First-principles data

multilayer WS2 (layers: 5, stacking: AbA BcB AbA CaC AbA), site order: bottom to top, uppercase = anion; r2SCAN+rVV10 (remark: not checked against measurements); VBM at Γ relative to the vacuum level above -5.310 eV; layer 1 character of the valence-band maximum (bottom layer = 1) 9 %; layer 2 character of the valence-band maximum (bottom layer = 1) 38 %; layer 3 character of the valence-band maximum (bottom layer = 1) 35 %; layer 4 character of the valence-band maximum (bottom layer = 1) 14 %; layer 5 character of the valence-band maximum (bottom layer = 1) 3 %
5-layer stack of BN in Ab Ca Bc Ab Ba stacking, site order: bottom to top, uppercase = anion; DFT-LDA (remark: not checked against measurements); VB edge position relative to E_vac on the upper side -6.134 eV; energy of the conduction band bottom with the top-side vacuum level set to zero -2.250 eV
monolayer of In2Se3 based on the α-In2Se3 structure, biaxial strain ε = +2%, relaxation started from a polar configuration, tetrahedrally coordinated metal below and octahedrally coordinated metal above; PBEsol with spin-orbit coupling (remark: not checked against measurements); valence band edge position EV relative to E_vac above the slab (at 0.35 of the path from Γ to M) -6.416 eV; vacuum-aligned CBM at the Gamma point (top-side vacuum reference) -5.701 eV
a 5-layer stack of MoS2 in AbA CaC BcB CbC BaB stacking, sites lettered from the bottom, anions in capitals; HSE06 on r2SCAN+rVV10 geometries (remark: not checked against measurements); VBM at Γ relative to the vacuum level above -5.781 eV; layer 1 character of the valence-band maximum (bottom layer = 1) 13 %; layer 2 character of the valence-band maximum (bottom layer = 1) 38 %; layer 3 character of the valence-band maximum (bottom layer = 1) 31 %; layer 4 character of the valence-band maximum (bottom layer = 1) 14 %; layer 5 character of the valence-band maximum (bottom layer = 1) 3 %
bilayer of MoSSe (S-Mo-Se from the bottom) in AbA CbC stacking, site order: bottom to top, uppercase = anion; r2SCAN+rVV10 (remark: not checked against measurements); VBM at Γ relative to the vacuum level above -4.734 eV; layer 1 character of the valence-band maximum (bottom layer = 1) 83 %; layer 2 character of the valence-band maximum (bottom layer = 1) 17 %; CB edge position (K point) vs. top vacuum level -3.835 eV; projected weight of the lowest-energy conduction band state on layer 1 from the bottom 0.00 %; projected weight of the lowest-energy conduction band state on layer 2 from the bottom 100 %
4-layer stack of H-MoTe2 in AbA BcB AbA BcB stacking, site order: bottom to top, uppercase = anion; r2SCAN+rVV10 (remark: not checked against measurements); VBM at Γ relative to the vacuum level above -5.025 eV; layer 1 character of the valence-band maximum (bottom layer = 1) 11 %; layer 2 character of the valence-band maximum (bottom layer = 1) 45 %; layer 3 character of the valence-band maximum (bottom layer = 1) 36 %; layer 4 character of the valence-band maximum (bottom layer = 1) 8 %; vacuum-aligned CBM at fractional position 0.60 along Γ→K (top-side vacuum reference) -3.992 eV
3-layer WSe2 slab with the stacking sequence AbA-BaB-AbA, site order: bottom to top, uppercase = anion; rev-vdW-DF2 with spin-orbit coupling (remark: not checked against measurements); vacuum-aligned VBM at K (upper-side vacuum) -5.081 eV; layer 1 character of the valence-band maximum (bottom layer = 1) 48 %; layer 2 character of the valence-band maximum (bottom layer = 1) 4 %; layer 3 character of the valence-band maximum (bottom layer = 1) 48 %; vacuum-aligned CBM at fractional position 0.53 along Γ→K (top-side vacuum reference) -4.034 eV; projected weight of the lowest-energy conduction band state on layer 1 from the bottom 18 %
MoSe2 (bottom)/MoSSe (top) bilayer with stacking sequence AbA BcB and S-Mo-Se planes in ascending order, stacking listed bottom to top, anions in uppercase, layers strained to a common in-plane lattice constant; rev-vdW-DF2 (remark: not checked against measurements); VB edge position relative to E_vac on the upper side -4.815 eV; energy of the conduction band bottom with the top-side vacuum level set to zero -4.004 eV
HfS2 (top)/H-MoTe2 (bottom) bilayer with antiparallel alignment and AbA BaC stacking, stacking listed bottom to top, anions in uppercase, layers strained to a common in-plane lattice constant; HSE06 on r2SCAN+rVV10 geometries (remark: not checked against measurements); vacuum-aligned VBM at K (upper-side vacuum) -5.298 eV; layer 1 character of the valence-band maximum (bottom layer = 1) 100 %; layer 2 character of the valence-band maximum (bottom layer = 1) 0.00 %; vacuum-aligned CBM at M (top-side vacuum reference) -5.007 eV; projected weight of the lowest-energy conduction band state on layer 1 from the bottom 1 %; projected weight of the lowest-energy conduction band state on layer 2 from the bottom 99 %
an antiparallel bilayer of PtS2 in AbC AcB stacking, under a vertical pressure of 8 GPa, sites lettered from the bottom, anions in capitals; r2SCAN+rVV10 (remark: not checked against measurements); VBM energy at 0.20 of the way from Γ to K, with the vacuum level above the slab set to zero -5.698 eV; layer 1 character of the valence-band maximum (bottom layer = 1) 56 %; layer 2 character of the valence-band maximum (bottom layer = 1) 44 %; EC − E_vac (vacuum above, CBM at k = Γ + 0.50(M − Γ)) -4.682 eV; projected weight of the lowest-energy conduction band state on layer 1 from the bottom 40 %; projected weight of the lowest-energy conduction band state on layer 2 from the bottom 60 %
MoS2(bottom)/WS2(middle)/MoS2(top) trilayer in AbA CaC AbA registry, stacking listed bottom to top, anions in uppercase, layers strained to a common in-plane lattice constant; r2SCAN+rVV10 (remark: not checked against measurements); VBM at Γ relative to the vacuum level above -5.515 eV; layer 1 character of the valence-band maximum (bottom layer = 1) 19 %; layer 2 character of the valence-band maximum (bottom layer = 1) 62 %; layer 3 character of the valence-band maximum (bottom layer = 1) 19 %; CB edge position (K point) vs. top vacuum level -4.391 eV; projected weight of the lowest-energy conduction band state on layer 1 from the bottom 50 %
5-layer stack of GaSe in AbbA CaaC AbbA CaaC AbbA stacking, site order: bottom to top, uppercase = anion; rev-vdW-DF2 (remark: not checked against measurements); VB edge position relative to E_vac on the upper side -5.388 eV; energy of the conduction band bottom with the top-side vacuum level set to zero -4.435 eV
single-layer HfSe2 stacked on polar single-layer CuInP2Se6, √3×√3 on 1×1, 30° twist, polar layer lattice-matched by strain, its polarization P directed toward HfSe2, contact at its Cu-side surface; HSE06 on r2SCAN+rVV10 geometries (remark: not checked against measurements); valence band maximum relative to the vacuum above (at Γ in the supercell's folded zone) -6.103 eV; layer 1 character of the valence-band maximum (bottom layer = 1) 6 %; layer 2 character of the valence-band maximum (bottom layer = 1) 94 %; conduction band minimum relative to the vacuum above (at M in the supercell's folded zone) -4.820 eV; projected weight of the lowest-energy conduction band state on layer 1 from the bottom 1 %; projected weight of the lowest-energy conduction band state on layer 2 from the bottom 99 %
two-layer HfSe2 with antiparallel alignment and atomic planes ordered AbC AcB from bottom to top, compressive normal stress of 4 GPa across the layers, letters run bottom to top, capital letters denote anions; rev-vdW-DF2 (remark: not checked against measurements); VB edge position relative to E_vac on the upper side -5.582 eV; energy of the conduction band bottom with the top-side vacuum level set to zero -5.159 eV
3R-stacked bilayer MoSe2 (AbA BcB), biaxial strain ε = -2%, site order: bottom to top, uppercase = anion; DFT-LDA (remark: not checked against measurements); VB edge position relative to E_vac on the upper side -5.485 eV; energy of the conduction band bottom with the top-side vacuum level set to zero -4.263 eV
an antiparallel bilayer of SnSe2 in AbC AcB stacking, under a vertical pressure of 8 GPa, sites lettered from the bottom, anions in capitals; rev-vdW-DF2 (remark: not checked against measurements); VB edge position relative to E_vac on the upper side -5.757 eV; energy of the conduction band bottom with the top-side vacuum level set to zero -5.430 eV
NbOI2-type phase of monolayer NbOI2, at -2% strain along the metal-oxygen chain axis with the other axis held, relaxed from a polar start; DFT (r2SCAN) (remark: not checked against measurements; it has no polar well); VB edge position relative to E_vac on the upper side -5.491 eV; energy of the conduction band bottom with the top-side vacuum level set to zero -4.533 eV
single-layer MoS2 stacked on polar single-layer CuInP2Se6, 2×2 on 1×1, polar layer lattice-matched by strain and polarized toward MoS2, contact on its copper side; optB86b-vdW (remark: not checked against measurements); VB edge position relative to E_vac on the upper side -5.505 eV; energy of the conduction band bottom with the top-side vacuum level set to zero -4.426 eV
single-layer PtS2 stacked on polar single-layer CuInP2S6, √3×√3 on 1×1, 30° twist, polar layer lattice-matched by strain, its polarization P directed away from PtS2, contact at its Cu-free surface; HSE06 on r2SCAN+rVV10 geometries (remark: not checked against measurements); valence band maximum relative to the vacuum above (at 0.67 of the way from Γ to M in the supercell's folded zone) -6.943 eV; layer 1 character of the valence-band maximum (bottom layer = 1) 16 %; layer 2 character of the valence-band maximum (bottom layer = 1) 84 %; conduction band minimum at the supercell Γ point relative to the vacuum level above -4.361 eV; projected weight of the lowest-energy conduction band state on layer 1 from the bottom 99 %; projected weight of the lowest-energy conduction band state on layer 2 from the bottom 1 %
two-layer ZrSe2 with antiparallel alignment and atomic planes ordered AbC AcB from bottom to top, biaxial strain ε = +4%, site order: bottom to top, uppercase = anion; optB86b-vdW (remark: not checked against measurements); VB edge position relative to E_vac on the upper side -5.964 eV; energy of the conduction band bottom with the top-side vacuum level set to zero -5.195 eV
stack of α-In2Se3-type In2S3 (fourfold side up), α-In2Se3-type In2S3 (fourfold side down) and α-In2Se3-type In2S3 (fourfold side up) (bottom to top) in AcBbA BcCaB CbAaC stacking, site order: bottom to top, uppercase = anion; rev-vdW-DF2 with spin-orbit coupling (remark: not checked against measurements); VBM energy at 0.41 of the way from Γ to K, with the vacuum level above the slab set to zero -5.629 eV; layer 1 character of the valence-band maximum (bottom layer = 1) 0.00 %; layer 2 character of the valence-band maximum (bottom layer = 1) 50 %; layer 3 character of the valence-band maximum (bottom layer = 1) 49 %; vacuum-aligned CBM at the Gamma point (top-side vacuum reference) -4.868 eV; projected weight of the lowest-energy conduction band state on layer 1 from the bottom 37 %
an NbOI2-type monolayer of NbOBr2, at -2% biaxial strain, relaxed from a polar start; r2SCAN+rVV10 (remark: not checked against measurements; it has no polar well); valence band maximum relative to the vacuum above (at 0.58 of the way from X to S) -6.057 eV; CB edge position (Y point) vs. top vacuum level -4.937 eV
bilayer of α-In2Se3-type Ga2S3 (fourfold side up) on α-In2Se3-type Ga2S3 (fourfold side down) in AbBcA CaBbC stacking, site order: bottom to top, uppercase = anion; HSE06 on r2SCAN+rVV10 geometries (remark: not checked against measurements); valence band edge position EV relative to E_vac above the slab (at 0.31 of the path from Γ to M) -5.818 eV; layer 1 character of the valence-band maximum (bottom layer = 1) 50 %; layer 2 character of the valence-band maximum (bottom layer = 1) 50 %; vacuum-aligned CBM at M (top-side vacuum reference) -3.220 eV; projected weight of the lowest-energy conduction band state on layer 1 from the bottom 50 %; projected weight of the lowest-energy conduction band state on layer 2 from the bottom 50 %